Simulation summary

OFR2 predicts that a W atom occupying a Ta lattice site in cubic TaFeRhZn (No. 216) (site fraction 1/8) has a density of states within about 0.4 eV of the Fermi level of 0.460 states/eV per atom.